Simulation summary

Q: What does HSE06 give for Bi3CmS6 (space group P2_1/m, no. 11)?
A: The computed least direct gap is 1.99 eV.

Q: What does GW (G0W0@HSE06) give for Mn2O4Sn (space group Imma, no. 74)?
A: The computed least direct gap is 2.57 eV, the computed band gap with spin-orbit coupling is 2.27 eV, the distance between the two spins' valence tops is 1.20 eV, the distance between the two spins' conduction bottoms is 0.31 eV, the quasiparticle weight at valence top is 0.78 and the quasiparticle weight at conduction bottom is 0.84.

Q: What does HSE06 give for K3In3OsO8 (space group R-3m)?
A: The computed least direct gap is 1.80 eV.

As measured, CaO3Ti (Pnma) has a band gap of 3.62 eV. As measured, CaO3Ti (orthorhombic perovskite, Pnma) has a smallest direct gap of 3.5 eV (Gamma-Gamma, approximate).
Q: What does HSE06 give for CaO3Ti (space group Cmcm, no. 63)?
A: The computed least direct gap is 3.67 eV and the computed band gap with spin-orbit coupling is 3.66 eV.

Q: What does HSE06 give for BaCaFe4O8 (space group P-31m)?
A: The computed least direct gap is 4.74 eV.

Task: estimate the HSE06 result for LiSr2CeTe4 (space group P2/m).
Answer: computed least direct gap 1.63 eV

Q: What does HSE06 give for AlBa3ClS4 (space group Pnma, no. 62)?
A: The computed least direct gap is 4.37 eV and the computed band gap with spin-orbit coupling is 4.23 eV.

Task: estimate the HSE06 result for Cr4GaLiS8 (space group F-43m, no. 216).
Answer: computed least direct gap 2.13 eV